{"formula": "clean NiSi(010) surface (indexed in Pnma with b as the shortest axis)", "case": "surface Ni atom (bonded to 4 Si, and to C and Co of the adsorbate; 0.1 Å above the adsorbate-free surface's top heavy atom) beside intact adsorbed CoCp(CO)2, areal coverage of 0.89 per square nanometer", "xc": "r2SCAN ΔSCF on r2SCAN+rVV10 geometries", "remark": "its lab check passed, but had no case like this; the thin slab distorts; the surface is metastable, as it has a lower form; partly dissociated, with a bond stretched by over 18%; its calibration, in a metal, may not carry over", "Ni 2p3/2 binding energy (referenced to the Fermi level, calibrated to one measured line) [eV]": 853.05}